DFT results

[LDA] Ta4Mo, (001) film, about 8 Å thick ({100} on the underlying cubic axes): density of states within about 0.2 eV of the Fermi level = 0.910 states/eV per atom
[r²SCAN] tetragonal AsCdCs (100) (P4/nmm), t_film = 6.9 Å: electron affinity = 2.46 eV
[r²SCAN+rVV10] monoclinic Cd2MgSe6Zn3 (Cm), neutral Zn-on-Cd antisite defect (site 1 of 2), 36-atom cell, μ_i = μ_i(pure element) (remark: doubtful: it includes the strain energy of another functional's geometry): formation energy = -0.16 eV
[r²SCAN] tetragonal Ca2MgP3Pt7 (I-4m2): lattice constant a = 4.030 Å, lattice constant c = 26.90 Å
[r²SCAN+SOC] Sr2AuSb (P4/mmm), neutral Au-on-Sr antisite, 32-atom cell, from the pure elements (remark: doubtful: it includes the strain energy of another functional's geometry): formation energy = 2.73 eV
[PBEsol] tetragonal SbTaTi (I4/mmm), neutral Ti vacancy, 30-site supercell: density of states within about 0.4 eV of the Fermi level = 0.668 states/eV per atom
[LDA] trigonal S2SnTe2Zr (P3m1), Sb on the Sn site (next to 6 Te), 1 out of 8 (remark: doubtful: it includes the strain energy of another functional's geometry): substitution energy = 0.29 eV
[MACE-MPA-0 (machine-learned potential)] hexagonal Ga2SrZn3 (P6/mmm), neutral interstitial O, 36-atom cell, μ_i = μ_i(pure element): formation energy = -3.09 eV
[PBEsol] trigonal As2BaLaNi2 (P-3m1), Sn on the As site, 1 out of 8: density of states within about 0.4 eV of the Fermi level = 0.726 states/eV per atom
[HSE06] tetragonal AsNi2PRh2 (P4mm): volume = 12.2 Å³/atom
[r²SCAN] Cu4MnSe4 (I-42m), neutral Mn vacancy, 36-atom cell: density of states within about 0.4 eV of the Fermi level = 0.566 states/eV per atom, spin polarisation near the Fermi level = 25.69 %, net spin moment of the cell = 9.879 μB, largest spin moment on one atom = 3.929 μB
[HSE06] Sc5AlN6 (P-3m1), neutral O interstitial, 48-atom cell: calculated widest gap near the Fermi level = 1.126 eV, calculated gap between filled and empty levels = 1.126 eV
[GLLB-SC] monoclinic BiSb3Te6 (Pm): hole mass (harmonic mean over directions) = 0.188 m_e
[LDA] orthorhombic CdCl2SSn (Cmcm), freestanding sheet, thickness of 2 layers: electron effective mass = 0.44 m_e
[r²SCAN] tetragonal CuNb2 (101) (I4/mcm), t_film = 7.6 Å: surface energy = 2.43 J/m2
[PBEsol] triclinic CdTe2Zn (P1), Mn on the Zn site (site 3 of 4), 1 out of 8: net spin moment of the cell = 5 μB, largest spin moment on one atom = 4.254 μB